Computed values

Y₃PdCu₂ (P4/mmm, #123) / DFT-PBEsol / DOS near E_F (about ±0.2 eV) 0.734 states/eV per atom